Simulation summary

Formula & Case & Functional & Remark & Desorption energy of the etching product [eV] \\
\hline
fluorinated α-Al2O3(0001), with 10.2 F per nm² & reaction Al(py)2* + 3 F* → Al vacancy + AlF3(py)2(g) (py = pyridine) at a top Al atom (originally bonded to 3 F and 3 O), in a rebuilt form of the surface, 1.37 nm² cell & r2SCAN+rVV10 & not checked against measurements; a state may be metastable; the starting site has a lower form; the surface has many rebuilt forms, and lower ones may exist & 5.14 \\
amorphous AlF3 & reaction Al(acac)3* → Al vacancy + Al(acac)3(g) at a top Al atom (originally bonded to 5 F), 1.39 nm² cell & RPBE//r2SCAN+rVV10 & not checked against measurements; a state may be metastable; crowded by its periodic images; one site of one small amorphous model & -0.17 \\
chlorinated monoclinic HfO₂(1̄11) surface at a Cl coverage of 9.2 nm⁻² & reaction Hf(acac)* + 3 Cl* → Hf vacancy + HfCl3(acac)(g) at a top Hf atom (originally bonded to 4 O and 3 Cl), 1.31 nm² cell & ωB97M-V//r2SCAN+rVV10 & not checked against measurements; includes the strain of a crowded layer; may include a rearrangement of the surface & 2.30 \\